{"formula": "Sr6BiSb2P", "sg": "P21/c", "xc": "r2SCAN+rVV10", "energy spacing of the two uppermost valence bands [eV]": 0.00}
{"formula": "calcium bismuth aluminum oxide Ca2BiAlO6", "sg": "P21/c", "xc": "DFT-r2SCAN", "energy spacing of the two uppermost valence bands [eV]": 0.00}
{"formula": "potassium lithium zinc hydride K3LiZn2H8", "sg": "P-3m1", "xc": "DFT-r2SCAN", "energy spacing of the two uppermost valence bands [eV]": 0.20}
{"formula": "yttrium bismuth oxide Y3BiO6", "sg": "R-3", "xc": "DFT-r2SCAN", "energy spacing of the two uppermost valence bands [eV]": 0.43}
{"formula": "C14H10CdN2O5", "sg": "P2/c", "xc": "r2SCAN+rVV10", "energy spacing of the two uppermost valence bands [eV]": 0.00}
{"formula": "NaOH", "sg": "Pbcm", "xc": "DFT-r2SCAN", "energy spacing of the two uppermost valence bands [eV]": 0.00}
{"formula": "C12H11FO4S", "sg": "P-1", "xc": "r2SCAN+rVV10", "energy spacing of the two uppermost valence bands [eV]": 0.17}
{"formula": "C12H8Ag2N8O6", "sg": "C2/c", "xc": "r2SCAN+rVV10", "energy spacing of the two uppermost valence bands [eV]": 0.00}
{"formula": "gold iodide AuI7", "sg": "P-1", "xc": "r2SCAN+rVV10", "energy spacing of the two uppermost valence bands [eV]": 0.11}
{"formula": "lithium gallium hydride Li3GaH6", "sg": "P21/c", "xc": "DFT-r2SCAN", "energy spacing of the two uppermost valence bands [eV]": 0.48}
{"formula": "β1-K2ThF6", "xc": "DFT-r2SCAN", "energy spacing of the two uppermost valence bands [eV]": 0.00}
{"formula": "chantalite (CaAl2SiO4(OH)4)", "xc": "DFT-r2SCAN", "energy spacing of the two uppermost valence bands [eV]": 0.00}
{"formula": "strontium zinc aluminum oxide Sr3ZnAl4O10", "sg": "Pca21", "xc": "DFT-r2SCAN", "energy spacing of the two uppermost valence bands [eV]": 0.00}
{"formula": "potassium silver gold sulfide K2AgAuS2", "sg": "C2/m", "xc": "r2SCAN+rVV10", "energy spacing of the two uppermost valence bands [eV]": 0.21}
{"formula": "CsMgSbCl6", "sg": "P312", "xc": "r2SCAN+rVV10", "energy spacing of the two uppermost valence bands [eV]": 1.29}
{"formula": "C7H4N2O2Se", "sg": "P21", "xc": "r2SCAN+rVV10", "energy spacing of the two uppermost valence bands [eV]": 0.00}